DFT results

When a primary knock-on tungsten atom in WSe<sub>2</sub> (2H stacking, CN = 6 (Se), 150-atom cell, 0 K, cell parameters from r2SCAN+rVV10, launched in the [-0.32 1 -0.68 -0.47] direction, 16° off the nearest bond, miss distance 0.7 Å from the Se atom 2.4 Å in front) is calculated with r2SCAN molecular dynamics, the maximum PKA displacement at a recoil energy of 27.1 eV is 3.99 Å, the maximum PKA displacement at a recoil energy of 29.7 eV is 4.15 Å, the maximum PKA displacement at a recoil energy of 35.7 eV is 4.27 Å, the maximum PKA displacement at a recoil energy of 39.1 eV is 4.78 Å and the maximum PKA displacement at a recoil energy of 42.8 eV is 4.80 Å.

We ran r2SCAN molecular dynamics on a primary knock-on tellurium atom in Sb<sub>2</sub>Te<sub>3</sub> (Bi2Te3-type, 6 Sb nearest neighbours, 140 atoms, 0 K, lattice fixed at r2SCAN+rVV10, PKA launched about 3° off [11-20], 45° away from a bonded neighbour, passing 0.2 Å from the Te atom lying 4.3 Å ahead) and found that its maximum PKA displacement at a recoil energy of 22.6 eV is 4.54 Å and its maximum PKA displacement at a recoil energy of 24.8 eV is 4.85 Å.

When a primary knock-on oxygen atom in HfO<sub>2</sub> (baddeleyite-type P2_1/c (a < b < c, β = 99°), 3-fold coordinated by Hf, 192 atoms, T = 0 K, PKA direction [-0.48 0.21 1], 46° from the direction toward a bonded neighbour, passing 1.1 Å from the O atom 2.5 Å ahead) is calculated with r2SCAN molecular dynamics (remark: the pseudopotentials are a few % off in the closest collision), the maximum PKA displacement at a recoil energy of 81 eV is 4.51 Å and the maximum PKA displacement at a recoil energy of 88.7 eV is 5.01 Å.

We ran r2SCAN molecular dynamics on a primary knock-on antimony atom in AlSb (space group F-43m, no. 216) (144-atom cell, T = 0 K, struck atom bound to 4 Al atoms, initial momentum tilted about 3° from [-1-1-1] and 3° from the direction of a bonding partner, Al atom 2.7 Å forward along the recoil axis at a lateral offset of 0.1 Å) and found that its maximum PKA displacement at a recoil energy of 6.91 eV is 1.89 Å, its maximum PKA displacement at a recoil energy of 8.29 eV is 2.13 Å, its maximum PKA displacement at a recoil energy of 9.09 eV is 1.70 Å, its maximum PKA displacement at a recoil energy of 9.95 eV is 1.82 Å, its maximum PKA displacement at a recoil energy of 10.9 eV is 1.96 Å and its maximum PKA displacement at a recoil energy of 11.9 eV is 2.14 Å.